DFT results

With GGA-PBEsol, we obtain for wurtzite-type ZnO with cadmium substituted on 25% of the cation sites (film orientation (0001), biaxial strain -3%, one Zn36Cd12O48 SQS, switching path: uniform, via layered hexagonal) (remark: the same calculation in r2SCAN+rVV10 missed its lab check; real films switch at far lower fields) an intrinsic coercive field for forward switching, from the steepest slope of the energy path of 43.4 MV/cm and an ideal coercive field from the steepest point of the switching energy profile, backward of 41.0 MV/cm.

Calculations on wurtzite GaN co-doped with Ca (8.33% of cation sites) and Si (8.33% of cation sites) (film orientation (0001), biaxial strain +2%, one Ga40Ca4Si4N48 SQS, switching path: uniform, via layered hexagonal) with DFT-LDA (remark: the same calculation in r2SCAN+rVV10 missed its lab check; real films switch at far lower fields) yield an intrinsic coercive field for forward switching, from the steepest slope of the energy path of 35.3 MV/cm and an ideal coercive field from the steepest point of the switching energy profile, backward of 33.7 MV/cm.

Calculations on wurtzite-type GaN with lutetium substituted on 33.3% of the cation sites (film orientation (0001), biaxial strain +2%, one Ga32Lu16N48 SQS, switching path: uniform, via layered hexagonal) with DFT-LDA (remark: the same calculation in r2SCAN+rVV10 missed its lab check; real films switch at far lower fields) yield an intrinsic coercive field for forward switching, from the steepest slope of the energy path of 21.5 MV/cm and an ideal coercive field from the steepest point of the switching energy profile, backward of 21.4 MV/cm.

With r2SCAN+rVV10, we obtain for polar orthorhombic Hf0.5Zr0.5O2 (space group 29) with cation-site Ba at 3.12% and compensating O vacancies on 1.56% of the O sublattice (0% biaxially strained (001) film, disorder represented by a single Zr16Hf15BaO63 SQS, concerted polarization flip via Pbcm as the oxygens pass between cations from one side of their plane to the other) (remark: this method missed its lab check; real films switch at far lower fields) an intrinsic coercive field for forward switching, from the steepest slope of the energy path of 16.6 MV/cm and an ideal coercive field from the steepest point of the switching energy profile, backward of 16.3 MV/cm.

With r²SCAN, we obtain for Hf0.5Zr0.5O2:(La,H) in the polar Pca2₁ phase, 3.12% cation-site La and 1.56% anion-site H (at zero stress, one Zr16Hf15LaO63H SQS realization, spatially uniform switching, roles of polar and spacer layers exchanged) (remark: the same calculation in r2SCAN+rVV10 missed its lab check; another path to the same state is lower; real films switch at far lower fields) an intrinsic coercive field for forward switching, from the steepest slope of the energy path of 12.6 MV/cm and an ideal coercive field from the steepest point of the switching energy profile, backward of 10.9 MV/cm.

With r2SCAN+rVV10, we obtain for wurtzite GaN co-doped with Zn (8.33% of cation sites) and Ti (8.33% of cation sites) (film orientation (0001), biaxial strain -2%, one Ga40Zn4Ti4N48 SQS, switching path: uniform, via layered hexagonal) (remark: this method missed its lab check; real films switch at far lower fields) an intrinsic coercive field for forward switching, from the steepest slope of the energy path of 45.7 MV/cm and an ideal coercive field from the steepest point of the switching energy profile, backward of 44.7 MV/cm.

Calculations on polar o-HfO2 with 6.25% of the cations replaced by Sn ((111) epitaxial film, biaxial strain of +2%, alloy modelled by one Hf30Sn2O64 SQS, spatially uniform switching where the spacer layers turn polar and the polar layers turn into spacers) with DFT-LDA (remark: the same calculation in r2SCAN+rVV10 missed its lab check; real films switch at far lower fields) yield an intrinsic coercive field for forward switching, from the steepest slope of the energy path of 15.9 MV/cm and an ideal coercive field from the steepest point of the switching energy profile, backward of 15.9 MV/cm.

Calculations on polar orthorhombic Hf0.5Zr0.5O2 (space group 29) with cation-site Sr at 3.12% and compensating O vacancies on 1.56% of the O sublattice ((111)-oriented film at +1% epitaxial strain, biaxial, one Zr16Hf15SrO63 special quasirandom structure, uniform switching through the t-phase) with r2SCAN+rVV10 (remark: this method missed its lab check; real films switch at far lower fields) yield an intrinsic coercive field for forward switching, from the steepest slope of the energy path of 10.2 MV/cm and an ideal coercive field from the steepest point of the switching energy profile, backward of 7.2 MV/cm.

Calculations on polar orthorhombic (Pca21) Hf0.5Zr0.5O2 with Ge on 6.25% of the cation sites and Ti on 6.25% of the cation sites (stress-free, one quasi-random Hf14Zr14Ge2Ti2O64 cell, uniform polarization reversal through the tetragonal structure) with GGA-PBEsol (remark: the same calculation in r2SCAN+rVV10 missed its lab check; real films switch at far lower fields) yield an intrinsic coercive field for forward switching, from the steepest slope of the energy path of 13.1 MV/cm and an ideal coercive field from the steepest point of the switching energy profile, backward of 9.9 MV/cm.

With r²SCAN, we obtain for polar orthorhombic Hf0.5Zr0.5O2 (space group 29) with cation-site Er at 6.25% and compensating O vacancies on 1.56% of the O sublattice ((111)-oriented film at 0% epitaxial strain, biaxial, one Hf15Zr15Er2O63 special quasirandom structure, uniform switching through the t-phase) (remark: the same calculation in r2SCAN+rVV10 missed its lab check; real films switch at far lower fields) an intrinsic coercive field for forward switching, from the steepest slope of the energy path of 10.9 MV/cm and an ideal coercive field from the steepest point of the switching energy profile, backward of 9.0 MV/cm.

With r2SCAN+rVV10, we obtain for polar orthorhombic (Pca21) ZrO2 with uncompensated vacancies on 1.56% of the O sites ((001) film at +2% biaxial strain, Zr32O63 cell, uniform polarization reversal with the polar and spacer layers swapping roles) (remark: this method missed its lab check; the path passes a structure below both polar states; real films switch at far lower fields) an intrinsic coercive field for forward switching, from the steepest slope of the energy path of 25.0 MV/cm and an ideal coercive field from the steepest point of the switching energy profile, backward of 19.7 MV/cm.

With GGA-PBEsol, we obtain for polar orthorhombic Hf0.25Zr0.75O2 (space group 29) with cation-site Ca at 3.12% and compensating O vacancies on 1.56% of the O sublattice (stress-free, single Zr24Hf7CaO63 special quasirandom structure, collective polarization reversal through the nonpolar tetragonal intermediate) (remark: the same calculation in r2SCAN+rVV10 missed its lab check; real films switch at far lower fields) an intrinsic coercive field for forward switching, from the steepest slope of the energy path of 9.2 MV/cm and an ideal coercive field from the steepest point of the switching energy profile, backward of 7.0 MV/cm.